First-principles data

Compound  Space group  Case  Theory  Remark  Result
orthorhombic Co$_5$B$_2$P  Fmmm, no. 69  palladium-on-cobalt substitution (4-fold site), 1 in 20  MVS  -  electronic density of states near the Fermi level (within about 0.4 eV) 0.843 states/eV per atom; spin polarization ratio near the Fermi energy -59.25 %; total spin moment per cell 21.88 Bohr magnetons; maximum spin magnetic moment on a single atom 1.351 Bohr magnetons
Cd7Se5Te2  I-4m2  neutral Se vacancy (site 3 of 3), 28-atom cell  PBEsol0  -  computed maximum gap around the Fermi energy 1.724 eV; computed electronic gap between occupied and empty levels 1.724 eV
tetragonal Sc$_2$Pd$_2$Sn  P4/mbm, no. 127  antimony-on-tin substitution, 1 in 6  optPBE-vdW  -  electronic density of states near the Fermi level (within about 0.4 eV) 0.581 states/eV per atom
monoclinic Bi$_3$InS$_6$  Cm, no. 8  zinc-on-bismuth substitution (site 3 of 3), 1 in 9  rVV10  -  ΔE$_{sub}$ 0.51 eV
orthorhombic K$_2$TlBr$_3$  Immm, no. 71  (010) surface plane, 9.8 Å film  SCAN+rVV10  -  EA 1.85 eV
trigonal ZrNb$_2$CN$_2$  P-3m1, no. 164  tantalum-on-zirconium substitution, 1 in 4  r2SCAN  -  unit-cell edge length a 3.167 Å; c-axis length 7.767 Å; ⟨d$_{NN}$⟩ (dopant site, 6-fold coordination) 2.206 Å; volume change per atom -0.961 %
tetragonal AgAlTe$_2$  I-42d, no. 122  lutetium-on-silver substitution, 1 in 10  AM05  doubtful: the moment doesn't fit the electron count, so bands are partly filled on this k-mesh  total spin moment per cell 0.799 Bohr magnetons; maximum spin magnetic moment on a single atom 0.226 Bohr magnetons
trigonal GaTeSiAs  P3m1, no. 156  two-dimensional (2D) nanosheet, 1 layer  HSE06+D3  doubtful  EA 3.88 eV
hexagonal CaMg$_3$Cu$_3$  P6$_3$/m, no. 176  (0001) surface plane, 8.4 Å film  HSE06  doubtful  electronic density of states near the Fermi level (within about 0.2 eV) 0.343 states/eV per atom
monoclinic Sr$_3$Rh$_4$Zn$_2$  C2/m, no. 12  (001) surface plane, 8.3 Å film  PBEsol  -  E$_{surf}$ 1.07 J/m^2
rock-salt MgSe  Fm-3m, no. 225  chlorine-on-selenium substitution, 1 in 27  r2SCAN  -  unit-cell edge length a 5.484 Å; ⟨d$_{NN}$⟩ (dopant site, 6-fold coordination) 2.857 Å; volume change per atom 0.589 %
orthorhombic BaTiO$_3$  C222$_1$, no. 20  hydrogen-on-oxygen substitution (site 5 of 5), 1 in 18  r²SCAN+D3(BJ)-ATM  -  ΔE$_{sub}$ 4.55 eV
hexagonal VCu$_2$  P6/mmm, no. 191  (10-10) surface plane, 10.7 Å film  HSE06  -  electronic density of states near the Fermi level (within about 0.2 eV) 0.452 states/eV per atom
monoclinic Ag$_3$In$_2$GaSe$_6$  C2, no. 5  neutral selenium vacancy defect (site 4 of 6), 24-atom cell, from the pure elements  SevenNet-0 (machine-learned potential)  -  formation energy 2.04 eV
monoclinic CaRu$_2$S$_4$O$_2$  C2, no. 5  -  HSE06  -  computed band gap E$_g$ 0.00 eV
Y4NiPd3Si2  Cm  -  r2SCAN  -  formation enthalpy -0.86 eV per atom